{"compound": "a free-standing (001) film of 6 cation layers cut from polar orthorhombic (Pca21) Hf0.5Zr0.5O2", "system": "polar axis c, Hf and Zr in alternate planes, 1×2 cell, with 3 × (OH⁻ added on the positive face and H⁺ added on the negative face) per 53 Å² cell", "method": "one-shot HSE06 on r²SCAN+rVV10 orbitals and geometries", "remark": "not checked against measurements; includes the effect of the field from its faces' net charge", "surface excess energy per unit area relative to the parent crystal and gaseous H2O at 0 K, averaged over both sides [J/m2]": 0.767, "E_form from bulk monoclinic P21/c and free molecular H2O at 0 K [meV per cation]": 277.6}
{"compound": "polar o-phase (Pca21) HfO2 (111) film with 5 layers of metal ions and vacuum on both sides", "system": "polarization along c, NH3 adsorbed on both sides, 1 per side per 45 Å² surface cell", "method": "LDA on r²SCAN+rVV10 geometries", "remark": "not checked against measurements; includes the effect of the field from its faces' net charge", "surface excess energy per unit area relative to the parent crystal and gaseous NH3 at 0 K, averaged over both sides [J/m2]": 1.038, "E_form from bulk monoclinic P21/c and free molecular NH3 at 0 K [meV per cation]": 339.7, "adsorption energy per NH3 relative to the bare film (negative if favorable) [eV]": -1.767}
{"compound": "polar o-phase (Pca21) ZrO2 (010) film with 2 layers of metal ions and vacuum on both sides", "system": "polar axis: c, in-plane lattice: relaxed, reference area: as cut, adsorbates: none", "method": "r²SCAN on r²SCAN+rVV10 geometries", "remark": "not checked against measurements; the film left that phase as it relaxed, and what it became depends on the search", "surface excess energy per unit area relative to the parent crystal, averaged over both sides [J/m2]": 0.758, "ΔE vs. bulk monoclinic (P21/c) [meV per cation]": 683.9, "magnitude of the vacuum potential step across the slab [eV]": 0.00}